Computed values

Calculations on the (001) surface plane of intermetallic Ti<sub>6</sub>CoCu<sub>5</sub> in C2/m (18.9 Å thick) with PBEsol yield a surface energy γ of 1.96 J m-2.
With r2SCAN, we obtain for a neutral La vacancy in La2ZrO5 in Cmcm (32-atom cell, from the pure elements) an energy of formation of 12.45 eV.
Calculations on Co replacing Sn (Co<sub>Sn</sub>) (6-fold site) in tin oxide Sn<sub>3</sub>O<sub>4</sub> in P2<sub>1</sub>/c (substitution level 1/12) with PBEsol+DMFT yield a largest lasting magnetic moment of any d shell in the paramagnetic regime of 2.662 Bohr magnetons and a largest instantaneous d-shell moment m<sub>inst</sub> of 2.735 Bohr magnetons.
Calculations on Hf substituting for Nb in Nb2Ge in I4/mcm (1 in 16) with r2SCAN yield a density of states N(E) averaged over approximately E<sub>F</sub> ± 0.4 eV of 0.659 states/eV per atom.
Calculations on the (10-10) surface plane of intermetallic SrAu<sub>2</sub>AgZn<sub>2</sub> in P-3m1 (11.6 Å thick) with HSE06 (remark: doubtful) yield a density of states N(E) averaged over approximately E<sub>F</sub> ± 0.2 eV of 0.343 states/eV per atom.
With PBEsol+D3(BJ), we obtain for GeP<sub>2</sub> in Pa-3 a density of states N(E) averaged over approximately E<sub>F</sub> ± 0.4 eV of 0.272 states/eV per atom.
Calculations on Ag7Cu3 in P4mm with HSE06 (remark: doubtful: it includes the strain energy of another functional's geometry) yield an enthalpy of formation of 0.05 eV/atom.
With r2SCAN+SOC, we obtain for neutral Sc on the Pt site (Sc<sub>Pt</sub>) (11-fold site) in scandium platinum phosphide ScPt<sub>5</sub>P in P4/mmm (28-atom cell, chemical potentials of the pure elements) (remark: doubtful: it includes the strain energy of another functional's geometry) an energy of formation of -0.59 eV.